Q: What does binary-encounter-Bethe (BEB) theory on Hartree-Fock orbitals with an ωB97M-V threshold give for gaseous CuCl2 (name: copper dichloride) (remark: not checked against measurements; Hartree-Fock's electronic state may differ from DFT's)?
A: The total ionization cross section at an incident electron energy of 12 eV is 0.175 Å², the total ionization cross section at an incident electron energy of 15 eV is 1.30 Å², the total ionization cross section at an incident electron energy of 20 eV is 3.50 Å², the total ionization cross section at an incident electron energy of 30 eV is 6.30 Å², the total ionization cross section at an incident electron energy of 50 eV is 8.61 Å² and the total ionization cross section at an incident electron energy of 70 eV is 9.09 Å².

Q: What does binary-encounter-Bethe (BEB) theory on Hartree-Fock orbitals with an ωB97M-V threshold give for gaseous HfF4(py) (name: tetrafluoro(pyridine)hafnium) (remark: not checked against measurements; Hartree-Fock's electronic state may differ from DFT's)?
A: The total ionization cross section at an incident electron energy of 12 eV is 0.182 Å², the total ionization cross section at an incident electron energy of 15 eV is 0.874 Å², the total ionization cross section at an incident electron energy of 20 eV is 3.29 Å², the total ionization cross section at an incident electron energy of 30 eV is 8.72 Å², the total ionization cross section at an incident electron energy of 50 eV is 14.4 Å² and the total ionization cross section at an incident electron energy of 70 eV is 16.5 Å².

Task: estimate the binary-encounter-Bethe (BEB) theory on Hartree-Fock orbitals with an ωB97M-V threshold result for gaseous ZnEt(NCO) (name: ethyl(isocyanato)zinc) (remark: not checked against measurements).
Answer: total ionization cross section at an incident electron energy of 12 eV 0.272 Å², total ionization cross section at an incident electron energy of 15 eV 1.22 Å², total ionization cross section at an incident electron energy of 20 eV 3.49 Å², total ionization cross section at an incident electron energy of 30 eV 7.25 Å², total ionization cross section at an incident electron energy of 50 eV 10.7 Å² and total ionization cross section at an incident electron energy of 70 eV 11.8 Å²

Q: What does binary-encounter-Bethe (BEB) theory on Hartree-Fock orbitals with an ωB97M-V threshold give for gaseous SnOBr (name: bromooxotin) (remark: not checked against measurements)?
A: The total ionization cross section at an incident electron energy of 12 eV is 0.498 Å², the total ionization cross section at an incident electron energy of 15 eV is 1.92 Å², the total ionization cross section at an incident electron energy of 20 eV is 4.16 Å², the total ionization cross section at an incident electron energy of 30 eV is 6.85 Å², the total ionization cross section at an incident electron energy of 50 eV is 8.72 Å² and the total ionization cross section at an incident electron energy of 70 eV is 8.91 Å².

Q: What does binary-encounter-Bethe (BEB) theory on Hartree-Fock orbitals with an ωB97M-V threshold give for gaseous Hhfac (name: hexafluoroacetylacetone (enol)) (remark: not checked against measurements)?
A: The total ionization cross section at an incident electron energy of 12 eV is 0.141 Å², the total ionization cross section at an incident electron energy of 15 eV is 0.509 Å², the total ionization cross section at an incident electron energy of 20 eV is 1.65 Å², the total ionization cross section at an incident electron energy of 30 eV is 5.91 Å², the total ionization cross section at an incident electron energy of 50 eV is 11.3 Å² and the total ionization cross section at an incident electron energy of 70 eV is 13.7 Å².

Q: What does binary-encounter-Bethe (BEB) theory on Hartree-Fock orbitals with an ωB97M-V threshold give for gaseous SnMe2(OH)2 (name: dihydroxodimethyltin) (remark: not checked against measurements)?
A: The total ionization cross section at an incident electron energy of 12 eV is 0.228 Å², the total ionization cross section at an incident electron energy of 15 eV is 1.06 Å², the total ionization cross section at an incident electron energy of 20 eV is 3.79 Å², the total ionization cross section at an incident electron energy of 30 eV is 7.96 Å², the total ionization cross section at an incident electron energy of 50 eV is 11.6 Å² and the total ionization cross section at an incident electron energy of 70 eV is 12.5 Å².

Q: What does binary-encounter-Bethe (BEB) theory on Hartree-Fock orbitals with an ωB97M-V threshold give for gaseous MoO2EtCl (name: chloro(ethyl)dioxomolybdenum) (remark: not checked against measurements; Hartree-Fock's electronic state may differ from DFT's)?
A: The total ionization cross section at an incident electron energy of 12 eV is 0.129 Å², the total ionization cross section at an incident electron energy of 15 eV is 0.827 Å², the total ionization cross section at an incident electron energy of 20 eV is 3.69 Å², the total ionization cross section at an incident electron energy of 30 eV is 8.30 Å², the total ionization cross section at an incident electron energy of 50 eV is 12.5 Å² and the total ionization cross section at an incident electron energy of 70 eV is 13.8 Å².

Q: What does binary-encounter-Bethe (BEB) theory on Hartree-Fock orbitals with an ωB97M-V threshold give for gaseous BOI (name: iodooxoboron) (remark: not checked against measurements)?
A: The total ionization cross section at an incident electron energy of 12 eV is 0.295 Å², the total ionization cross section at an incident electron energy of 15 eV is 1.19 Å², the total ionization cross section at an incident electron energy of 20 eV is 2.99 Å², the total ionization cross section at an incident electron energy of 30 eV is 5.31 Å², the total ionization cross section at an incident electron energy of 50 eV is 7.05 Å² and the total ionization cross section at an incident electron energy of 70 eV is 7.33 Å².

Task: estimate the binary-encounter-Bethe (BEB) theory on Hartree-Fock orbitals with an ωB97M-V threshold result for gaseous MoF5(NHtBu) (name: (tert-butylamido)pentafluoromolybdenum) (remark: not checked against measurements; Hartree-Fock's electronic state may differ from DFT's).
Answer: total ionization cross section at an incident electron energy of 12 eV 0.132 Å², total ionization cross section at an incident electron energy of 15 eV 0.536 Å², total ionization cross section at an incident electron energy of 20 eV 3.07 Å², total ionization cross section at an incident electron energy of 30 eV 9.21 Å², total ionization cross section at an incident electron energy of 50 eV 15.7 Å² and total ionization cross section at an incident electron energy of 70 eV 18.1 Å²

Task: estimate the binary-encounter-Bethe (BEB) theory on Hartree-Fock orbitals with an ωB97M-V threshold result for gaseous BEtCl2 (name: dichloro(ethyl)borane) (remark: not checked against measurements).
Answer: total ionization cross section at an incident electron energy of 12 eV 0.169 Å², total ionization cross section at an incident electron energy of 15 eV 1.32 Å², total ionization cross section at an incident electron energy of 20 eV 4.37 Å², total ionization cross section at an incident electron energy of 30 eV 8.80 Å², total ionization cross section at an incident electron energy of 50 eV 12.5 Å² and total ionization cross section at an incident electron energy of 70 eV 13.2 Å²

Q: What does binary-encounter-Bethe (BEB) theory on Hartree-Fock orbitals with an ωB97M-V threshold give for gaseous SiH3(nPr) (name: propylsilane) (remark: not checked against measurements)?
A: The total ionization cross section at an incident electron energy of 12 eV is 0.157 Å², the total ionization cross section at an incident electron energy of 15 eV is 1.28 Å², the total ionization cross section at an incident electron energy of 20 eV is 4.20 Å², the total ionization cross section at an incident electron energy of 30 eV is 8.48 Å², the total ionization cross section at an incident electron energy of 50 eV is 11.8 Å² and the total ionization cross section at an incident electron energy of 70 eV is 12.4 Å².

Task: estimate the binary-encounter-Bethe (BEB) theory on Hartree-Fock orbitals with an ωB97M-V threshold result for gaseous HSO2 (name: hydridodioxosulfur) (remark: not checked against measurements).
Answer: total ionization cross section at an incident electron energy of 12 eV 0.0598 Å², total ionization cross section at an incident electron energy of 15 eV 0.291 Å², total ionization cross section at an incident electron energy of 20 eV 1.14 Å², total ionization cross section at an incident electron energy of 30 eV 2.89 Å², total ionization cross section at an incident electron energy of 50 eV 4.67 Å² and total ionization cross section at an incident electron energy of 70 eV 5.30 Å²

Q: What does binary-encounter-Bethe (BEB) theory on Hartree-Fock orbitals with an ωB97M-V threshold give for gaseous NbF5(PH3) (name: pentafluoro(phosphine)niobium) (remark: not checked against measurements; Hartree-Fock's electronic state may differ from DFT's)?
A: The total ionization cross section at an incident electron energy of 12 eV is 0.0163 Å², the total ionization cross section at an incident electron energy of 15 eV is 0.312 Å², the total ionization cross section at an incident electron energy of 20 eV is 1.58 Å², the total ionization cross section at an incident electron energy of 30 eV is 5.36 Å², the total ionization cross section at an incident electron energy of 50 eV is 9.27 Å² and the total ionization cross section at an incident electron energy of 70 eV is 10.9 Å².

Q: What does binary-encounter-Bethe (BEB) theory on Hartree-Fock orbitals with an ωB97M-V threshold give for gaseous GeMeCl3 (name: trichloro(methyl)germane) (remark: not checked against measurements)?
A: The total ionization cross section at an incident electron energy of 12 eV is 0.0567 Å², the total ionization cross section at an incident electron energy of 15 eV is 1.29 Å², the total ionization cross section at an incident electron energy of 20 eV is 4.83 Å², the total ionization cross section at an incident electron energy of 30 eV is 9.75 Å², the total ionization cross section at an incident electron energy of 50 eV is 13.7 Å² and the total ionization cross section at an incident electron energy of 70 eV is 14.5 Å².

Task: estimate the binary-encounter-Bethe (BEB) theory on Hartree-Fock orbitals with an ωB97M-V threshold result for gaseous TiClBr3 (name: tribromochlorotitanium) (remark: not checked against measurements; Hartree-Fock's electronic state may differ from DFT's).
Answer: total ionization cross section at an incident electron energy of 12 eV 0.235 Å², total ionization cross section at an incident electron energy of 15 eV 2.30 Å², total ionization cross section at an incident electron energy of 20 eV 6.84 Å², total ionization cross section at an incident electron energy of 30 eV 12.2 Å², total ionization cross section at an incident electron energy of 50 eV 16.2 Å² and total ionization cross section at an incident electron energy of 70 eV 16.8 Å²

Task: estimate the binary-encounter-Bethe (BEB) theory on Hartree-Fock orbitals with an ωB97M-V threshold result for gaseous BMe2(O2CH) (name: (formato)dimethylborane) (remark: not checked against measurements).
Answer: total ionization cross section at an incident electron energy of 12 eV 0.0962 Å², total ionization cross section at an incident electron energy of 15 eV 0.728 Å², total ionization cross section at an incident electron energy of 20 eV 3.01 Å², total ionization cross section at an incident electron energy of 30 eV 6.88 Å², total ionization cross section at an incident electron energy of 50 eV 10.5 Å² and total ionization cross section at an incident electron energy of 70 eV 11.5 Å²

Q: What does binary-encounter-Bethe (BEB) theory on Hartree-Fock orbitals with an ωB97M-V threshold give for gaseous CF3COOH (name: trifluoroacetic acid) (remark: not checked against measurements)?
A: The total ionization cross section at an incident electron energy of 12 eV is 0.00498 Å², the total ionization cross section at an incident electron energy of 15 eV is 0.190 Å², the total ionization cross section at an incident electron energy of 20 eV is 0.828 Å², the total ionization cross section at an incident electron energy of 30 eV is 3.18 Å², the total ionization cross section at an incident electron energy of 50 eV is 6.14 Å² and the total ionization cross section at an incident electron energy of 70 eV is 7.49 Å².

Q: What does binary-encounter-Bethe (BEB) theory on Hartree-Fock orbitals with an ωB97M-V threshold give for gaseous AlCl2(OiPr) (name: dichloro(isopropoxo)aluminium) (remark: not checked against measurements)?
A: The total ionization cross section at an incident electron energy of 12 eV is 0.131 Å², the total ionization cross section at an incident electron energy of 15 eV is 1.39 Å², the total ionization cross section at an incident electron energy of 20 eV is 5.36 Å², the total ionization cross section at an incident electron energy of 30 eV is 11.2 Å², the total ionization cross section at an incident electron energy of 50 eV is 16.1 Å² and the total ionization cross section at an incident electron energy of 70 eV is 17.3 Å².

Q: What does binary-encounter-Bethe (BEB) theory on Hartree-Fock orbitals with an ωB97M-V threshold give for gaseous SnH3Me (name: trihydrido(methyl)tin) (remark: not checked against measurements)?
A: The total ionization cross section at an incident electron energy of 12 eV is 0.206 Å², the total ionization cross section at an incident electron energy of 15 eV is 1.39 Å², the total ionization cross section at an incident electron energy of 20 eV is 3.54 Å², the total ionization cross section at an incident electron energy of 30 eV is 6.30 Å², the total ionization cross section at an incident electron energy of 50 eV is 8.07 Å² and the total ionization cross section at an incident electron energy of 70 eV is 8.17 Å².

Task: estimate the binary-encounter-Bethe (BEB) theory on Hartree-Fock orbitals with an ωB97M-V threshold result for gaseous SiCl3(NCO) (name: trichloro(isocyanato)silane) (remark: not checked against measurements).
Answer: total ionization cross section at an incident electron energy of 12 eV 0.0310 Å², total ionization cross section at an incident electron energy of 15 eV 0.936 Å², total ionization cross section at an incident electron energy of 20 eV 4.00 Å², total ionization cross section at an incident electron energy of 30 eV 8.90 Å², total ionization cross section at an incident electron energy of 50 eV 13.3 Å² and total ionization cross section at an incident electron energy of 70 eV 14.5 Å²

Task: estimate the binary-encounter-Bethe (BEB) theory on Hartree-Fock orbitals with an ωB97M-V threshold result for gaseous (CF3)2CO (name: hexafluoroacetone) (remark: not checked against measurements).
Answer: total ionization cross section at an incident electron energy of 12 eV 0.00592 Å², total ionization cross section at an incident electron energy of 15 eV 0.167 Å², total ionization cross section at an incident electron energy of 20 eV 0.661 Å², total ionization cross section at an incident electron energy of 30 eV 3.46 Å², total ionization cross section at an incident electron energy of 50 eV 7.35 Å² and total ionization cross section at an incident electron energy of 70 eV 9.22 Å²

Q: What does binary-encounter-Bethe (BEB) theory on Hartree-Fock orbitals with an ωB97M-V threshold give for gaseous TeOF2 (name: difluorooxotellurium) (remark: not checked against measurements)?
A: The total ionization cross section at an incident electron energy of 12 eV is 0.0365 Å², the total ionization cross section at an incident electron energy of 15 eV is 0.369 Å², the total ionization cross section at an incident electron energy of 20 eV is 1.30 Å², the total ionization cross section at an incident electron energy of 30 eV is 3.40 Å², the total ionization cross section at an incident electron energy of 50 eV is 5.57 Å² and the total ionization cross section at an incident electron energy of 70 eV is 6.41 Å².

Q: What does binary-encounter-Bethe (BEB) theory on Hartree-Fock orbitals with an ωB97M-V threshold give for gaseous NH3 (name: ammonia) (remark: not checked against measurements)?
A: The total ionization cross section at an incident electron energy of 12 eV is 0.102 Å², the total ionization cross section at an incident electron energy of 15 eV is 0.378 Å², the total ionization cross section at an incident electron energy of 20 eV is 0.945 Å², the total ionization cross section at an incident electron energy of 30 eV is 1.93 Å², the total ionization cross section at an incident electron energy of 50 eV is 2.82 Å² and the total ionization cross section at an incident electron energy of 70 eV is 3.06 Å².

Q: What does binary-encounter-Bethe (BEB) theory on Hartree-Fock orbitals with an ωB97M-V threshold give for gaseous TiCl4(AsH3) (name: (arsine)tetrachlorotitanium) (remark: not checked against measurements; Hartree-Fock's electronic state may differ from DFT's)?
A: The total ionization cross section at an incident electron energy of 12 eV is 0.308 Å², the total ionization cross section at an incident electron energy of 15 eV is 2.03 Å², the total ionization cross section at an incident electron energy of 20 eV is 7.12 Å², the total ionization cross section at an incident electron energy of 30 eV is 13.6 Å², the total ionization cross section at an incident electron energy of 50 eV is 18.7 Å² and the total ionization cross section at an incident electron energy of 70 eV is 19.5 Å².